P63mc 4H-SiC with 6.25% Cd occupancy of the Si sublattice (3.0×10²¹ cm⁻³) (ordered array of neutral impurities on hexagonal (h) sites, 4 nearest-neighbor C, pure host's r2SCAN lattice, local symmetry 3m, spin-orbit coupling neglected) was studied in HSE06 on r2SCAN geometries (remark: not checked against measurements; another form is close in energy, and other methods may prefer it; the conduction band edge is ill-defined), where its ΔE on doping of the lowest split CBM level (minority spin) equals -0.007 eV, its spectral weight of the lowest level of the split conduction band edge (minority spin) equals 21 %, its change in energy with doping of the next-to-lowest level split from the bottom of the conduction band, for minority spin equals 0.190 eV, its spectral weight of the second-lowest minority-spin level derived from the conduction-band edge equals 24 %, its minority-spin shift of the third-lowest conduction-band-edge sublevel upon doping equals 0.559 eV and its spectral weight of the third-lowest CBM-derived level (minority spin) equals 33 %.